La2Sb [I4/mmm], As substituting for Sb, 1 in 10 / r2SCAN meta-GGA / substitutional energy: -0.17 eV
Pt4S2Se3Te3 [#156], tellurium-site phosphorus (site 2 of 3), 1 out of 9 / PET-OMat-S (machine-learned potential) (remark: doubtful: it includes the strain energy of another functional's geometry) / substitutional energy: -0.07 eV
NaMo3Se3 [#176], sodium-site strontium, 1 out of 4 / PET-MAD-S 1.6 (machine-learned potential) / substitutional energy: -1.76 eV
GeSb2Se2Te2 [#160], antimony-site cadmium (next to 6 Se), 1 out of 8 / rVV10 / substitutional energy: -0.43 eV
ordered Ge0.1Si0.9 [#8], silicon-site indium (site 3 of 9), 1 out of 27 / r2SCAN meta-GGA (remark: doubtful) / substitutional energy: 1.09 eV
silicon disulfide [#14], silicon-site boron, 1 out of 12 / PBEsol+D3(BJ) (remark: doubtful: it includes the strain energy of another functional's geometry) / substitutional energy: 2.11 eV
ordered Ga0.75Al0.25N [#156], nitrogen-site arsenic (site 3 of 4), 1 out of 16 / SevenNet-0 (machine-learned potential) / substitutional energy: 4.98 eV
ordered Ge0.75Sn0.25 [#156], germanium-site gallium (next to 1 Ge and 3 Sn), 1 out of 27 / BLYP (remark: doubtful: it includes the strain energy of another functional's geometry) / substitutional energy: -0.05 eV
MoRe3S4Te4 [R3m], Al substituting for Mo, 1 in 4 / DFT (PBEsol) / substitutional energy: 1.44 eV
double perovskite strontium nickel tungstate [#87], oxygen-site chlorine (6-fold site), 1 out of 18 / DFT (PBEsol) (remark: doubtful) / substitutional energy: 3.15 eV
hafnium ditelluride [#164], hafnium-site vanadium, 1 out of 9 / PBE+D3(BJ) (remark: doubtful) / substitutional energy: 1.83 eV
HfSnGe2O8 [#82], germanium-site antimony (site 1 of 2), 1 out of 8 / r2SCAN meta-GGA (remark: doubtful: it includes the strain energy of another functional's geometry) / substitutional energy: 2.04 eV
Al4BAs4Sb [#1], aluminum-site lead (site 1 of 4), 1 out of 12 / DFT (PBEsol) / substitutional energy: 1.70 eV
WAl4 [#1], aluminum-site silicon (site 7 of 7), 1 out of 24 / PET-OMAD-S (machine-learned potential) / substitutional energy: -0.13 eV
alpha-quartz silica, oxygen-site fluorine, 1 out of 18 / DFT (PBEsol) / substitutional energy: 2.73 eV
InGa2AlO6 [#146], aluminum-site lead, 1 out of 4 / PET-OMat-S+D3(BJ) (machine-learned potential) / substitutional energy: 6.76 eV